Calculated properties

UO2Cl2 (uranyl dichloride) (Pnma, #62) by DFT (r2SCAN) -> magnetization M 0.0 μ_B/atom
CsIn(SeO3)2 (R-3m, #166) by r²SCAN+rVV10 -> magnetization M 0.0 μ_B/atom
Cs2TiAs2 (Ibam, #72) by r²SCAN+rVV10 -> magnetization M 0.0 μ_B/atom
KZrSnF7 (Cmcm, #63) by r²SCAN+rVV10 -> magnetization M 0.0 μ_B/atom
GaGeSe (P6_3mc, #186) by r²SCAN+rVV10 -> magnetization M 0.0 μ_B/atom
Y2ScOsC4 (Immm) by DFT (r2SCAN) -> magnetization M 0.0 μ_B/atom
Zr3Os2Pt (P-3m1, #164) by DFT (PBE) -> magnetization M 0.0 μ_B/atom
Li2AlBS4 (I-4, #82) by r²SCANh -> magnetization M 0.0 μ_B/atom
Ba2HgAs2 (Ibam, #72) by r²SCAN+rVV10 -> magnetization M 0.0 μ_B/atom
Nb22Cd5C22 (I4/mmm, #139) by DFT (r2SCAN) -> magnetization M 0.0 μ_B/atom
Cs3Ge2I2Cl5 (I4/mmm, #139) by r²SCAN+rVV10 -> magnetization M 0.0 μ_B/atom
RbK2Au3Sb2 (R-3m, #166) by r²SCAN+rVV10 -> magnetization M 0.0 μ_B/atom
VMn2B4 (Immm) by DFT (r2SCAN) -> magnetization M 0.7 μ_B/atom
LaMgRh2 (Fm-3m, #225) by DFT (r2SCAN) -> magnetization M 0.0 μ_B/atom
Li3BiBrCl5 (P1, #1) by DFT (r2SCAN) -> magnetization M 0.0 μ_B/atom
Pd4ZnAl3 (R-3m, #166) by DFT (PBEsol) -> magnetization M 0.0 μ_B/atom